ScSbSe₂Te in R3m, No. 160 by PET-OMAD-S+D3(BJ) (machine-learned potential) => softest optical mode frequency at q = 0 (negative if unstable) 55.68 cm^-1
NiCd₄ in Im3̄m, No. 229 by GGA-PBEsol => crystallographic density D_x 7.909 g/cc, nearest-neighbor distance averaged over all atoms 2.588 Å, a-axis length 5.976 Å, average Cd-site bond length (2 nearest neighbors) 2.588 Å